DFT results

r²SCAN+rVV10 run on CaBeI4 (Pmn21) finished: mass per unit volume = 4.21 g/cm³, E_compound − E_competing phases = 78 meV per atom, crystal binding energy relative to isolated atoms = 3.16 eV atom⁻¹
Boltzmann equation in PET-MAD (on a structure that the potential relaxed and DFT didn't) run on β-Y2Si2O7 (C2/m), temperature: 600 finished: MLIP-BTE ⟨κ_lat⟩ at 600 K = 4.10 W/m·K, largest eigenvalue of the κ_l tensor at 600 K (MLIP + BTE) = 5.20 W/m·K, smallest principal value of the MLIP-based BTE lattice thermal conductivity tensor at 600 K = 3.20 W/m·K, ratio of maximum to minimum directional lattice thermal conductivity at 600 K from the Boltzmann transport equation with a machine learning interatomic potential = 1.66, Tr(κ_L)/3 of the isotope-pure crystal at 600 K from the phonon Boltzmann equation with an ML interatomic potential = 4.10 W/m·K, phonon ⟨Γ/ω⟩ at 600 K (MLIP, BTE) = 4.1 %
r²SCAN, averaged at 300 K run on CrTlS₂ (R3m, #160) finished: average hole effective mass = 0.61 m0
PBEsol run on Sr₂NaN (P3̄m1, #164) finished: V/N = 31 Å^3/atom